DFT results

According to HSE06 on r²SCAN geometries, an In atom (bonded to 5 O and 1 H; to 6 O without the defect; 2.20 Å from the defect) at an O vacancy holding two H (charge +2; as one H on metal and a hydroxyl; the missing O was bonded to 1 In and 2 Ga; nearest metals Ga at 1.7 Å, In at 2.2 Å, Ga at 2.5 Å, Zn at 3.0 Å and Ga at 3.5 Å) in low-density a-InGaZnO4 model with ρ = 5.53 g·cm⁻³ (remark: such values missed their lab check, which had only other elements; a learned potential made the glass) has a ¹¹⁵In C_Q of -229 MHz.